Computed values

[r2SCAN on HSE06 geometries] 4H-SiC [P63mc], Mg on Si's site, 4H polytype, charge +1, spin 3/2, on the quasi-cubic site of Si, about C3v symmetry, nucleus: C with 4 Si at 1.88 to 1.90 Å, 2.93 Å from the atom with the most spin, mean of 3 alike (remark: in a test radical the isotropic part was over 25% off the all-electron value): isotropic ¹³C hyperfine coupling constant = 4.76 MHz, axial component b of the carbon-13 hyperfine tensor (A∥ = a + 2b) = 2.02 MHz
[HSE] cubic diamond (C), C_{i}–C_{i} center, charge +1, spin 1/2, about C2h symmetry, nucleus: C with 4 C at 1.41 to 1.60 Å, 1.98 Å from the atom with the most spin, mean of 2 alike: isotropic ¹³C hyperfine coupling constant = 33.4 MHz, axial component b of the carbon-13 hyperfine tensor (A∥ = a + 2b) = 2.62 MHz, N↑ − N↓ in the atom's Voronoi cell = 0.021 electrons, site-projected net spin of s character (PAW sphere) = 0.005 electrons, atomic p spin population ρp (PAW sphere) = 0.010 electrons